Computed values

When Rb2CoRh2S4 (Fmmm, No. 69) is calculated with r2SCAN meta-GGA, the μ_0M is 0.17 T.
When MnNiGe (P-62m, No. 189) is calculated with r2SCAN meta-GGA, the μ_0M is 1.04 T and the degree of spin polarisation at the Fermi energy is -13 %.
We ran r2SCAN+rVV10 on K3UV2Se6 (C2/m) and found that its μ_0M is 0.27 T.
When Sr7LaFe8O24 (Pm-3m) is calculated with r2SCAN+U, the μ_0M is 0.84 T and the degree of spin polarisation at the Fermi energy is 100 %.